DFT results

Within DFT-r2SCAN, rutile GeO2 (remark: doubtful: two programs disagree under PBEsol) is found to have an elastic stiffness constant C12 of 188.6 GPa, an isotropic Poisson ratio (VRH) of 0.252 and an isotropic aggregate VP of 8.596 km s⁻¹. Experimentally, it has a C12 of 188.2 GPa (rutile structure, 298 K), a Poisson's ratio of 0.256 (rutile, 293 K, Hill average of single-crystal elastic constants, ultrasonic pulse) and a longitudinal speed of sound of 8.56 km/s (rutile, 298 K).